Calculated properties

V4Zn2CN (#164)
functional: DFT-r2SCAN
g(EF): 0.41 per eV per atom